Task: estimate the DFT (r2SCAN) result for a Ni dopant on a Mn site in tetragonal manganese monoboride (MnB) (I4_1/amd, tetragonal) (on 1 of 16 sublattice sites).
Answer: length of lattice vector a 2.962 Å, unit cell dimension c 15.25 Å, average distance from the dopant site to its 7 nearest neighbors 2.188 Å and change in average atomic volume -0.418 %

Task: estimate the hybrid DFT (HSE06) result for Zn substituting for Ag in Zr2AuAg (I4/mmm) (1 in 8).
Answer: energy of substitution -0.53 eV

Q: What does DFT (r2SCAN) give for a neutral Zr monovacancy in rhombohedral HfZrVS6 (R3, rhombohedral) (periodic cell with 36 atoms)?
A: The density of states within about 0.4 eV of the Fermi energy is 0.158 states/eV per atom, the total magnetization of the cell is 0.000 Bohr magnetons and the largest on-site spin moment is 0.000 Bohr magnetons.

Task: estimate the HSE03 result for the orthorhombic Zr3ZnO(110) surface (Cmcm, orthorhombic) (12.9 Å thick film).
Answer: E_vac − EF 3.41 eV